Computed values

CdCoSe2 (R3m) by DFT (PBEsol) → magnetic moment 0.50 μB per atom
HoPtSb (F-43m) by r2SCAN meta-GGA → magnetic moment 1.26 μB per atom
orthorhombic Be$_{3}$CuO$_{4}$ (Amm2, orthorhombic) by DFT (PBE) → magnetic moment 0.12 μB per atom
YFeGe3 (Cmmm) by DFT (PBE) → magnetic moment 0.00 μB per atom
SrRuO3 (I4/mcm) by DFT (PBEsol) → magnetic moment 0.32 μB per atom; vs experiment: SrRuO3 (GdFeO3-type orthorhombic perovskite, Pnma): saturation moment per atom = 0.32 μB (approximate)
Fe5Co2Pt2Ni (P4/mmm), -2% uniaxial strain along [110] by DFT (PBEsol) → magnetic moment 1.80 μB per atom
tetragonal PdCoPt$_{3}$Ni$_{3}$ (P$\bar{4}$m2, tetragonal) by revPBE → magnetic moment 0.71 μB per atom
monoclinic CrBr$_{2}$ (C2/m, monoclinic), at 3 gigapascals by PBEsol0 (remark: not the ground state) → magnetic moment 1.33 μB per atom
cubic Pd$_{2}$NiAg (F$\bar{4}$3m, cubic), at 10 gigapascals by DFT (PBE) → magnetic moment 0.24 μB per atom
orthorhombic Fe$_{2}$Ga (Cmmm, orthorhombic) by DFT (PBE) → magnetic moment 0.00 μB per atom
KNaNiF4 (I4mm) by DFT (PBEsol) → magnetic moment 0.00 μB per atom
ordered VSe$_{1.5}$S$_{0.5}$, sheet by PW91 → magnetic moment 0.16 μB per atom
trigonal RuBiCl (P3m1, trigonal) by rev-vdW-DF2 → magnetic moment 0.67 μB per atom
BaMnSb2 (I4/mmm) by WC → magnetic moment 0.00 μB per atom
SnV$_{2}$S$_{6}$, sheet by r2SCAN meta-GGA → magnetic moment 0.22 μB per atom
BaCo2As2 (I4/mmm), +4.5% biaxial strain in the (001) plane, other dimensions held by DFT (PBE) → magnetic moment 0.22 μB per atom
Na4NiO3 (Cc) by PBE+U → magnetic moment 0.25 μB per atom
tetragonal BaMnGe$_{2}$ (I4/mmm, tetragonal) by DFT (PBEsol) → magnetic moment 0.00 μB per atom
orthorhombic RuMnO$_{4}$ (Cmmm, orthorhombic) by r2SCAN meta-GGA (remark: doubtful) → magnetic moment 0.18 μB per atom
rhombohedral LaSc$_{2}$RuO$_{6}$ (R3, rhombohedral) by HSE06 hybrid DFT → magnetic moment 0.10 μB per atom
CoC$_{2}$N$_{2}$S$_{2}$, sheet, uniaxial ΔL/L$_{0}$ = +3% along the in-plane direction orthogonal to a shortest lattice vector by HSE03 → magnetic moment 0.14 μB per atom
cubic Mn$_{3}$AlC (Pm$\bar{3}$m, cubic) by WC → magnetic moment 0.73 μB per atom; vs experiment: saturation moment per atom = 0.75 μB (cubic perovskite)
cubic La$_{2}$TiMnO$_{6}$ (Fm$\bar{3}$m, cubic) by WC → magnetic moment 0.10 μB per atom
VHfS$_{2}$Se$_{2}$, sheet by PW91 → magnetic moment 0.19 μB per atom
tetragonal Fe$_{4}$RhCo$_{3}$ (P4/mmm, tetragonal) by r2SCAN meta-GGA → magnetic moment 2.36 μB per atom
orthorhombic MoMnO$_{4}$ (Cmmm, orthorhombic), at 5 gigapascals by rSCAN → magnetic moment 0.64 μB per atom
orthorhombic FeCoB (Fmmm, orthorhombic), ε$_{biax}$ = -0.8% in the (100) plane by DFT (PBEsol) → magnetic moment 0.90 μB per atom
orthorhombic CdTiH$_{3}$F$_{3}$ (Pmmm, orthorhombic), ε = +2.4% along [010], all other strain components zero by revPBE → magnetic moment 0.05 μB per atom
Ni3Cu (Pmmm) by AM05 → magnetic moment 0.36 μB per atom
V2RuFe (P4/mmm), +1.6% biaxial strain in the (100) plane by DFT (PBE) → magnetic moment 0.31 μB per atom
rhombohedral FeCo$_{2}$Ni (R$\bar{3}$m, rhombohedral) by revPBE → magnetic moment 1.63 μB per atom
ordered MnCl$_{1.5}$Br$_{1.5}$, sheet by PBEsol+U → magnetic moment 1.00 μB per atom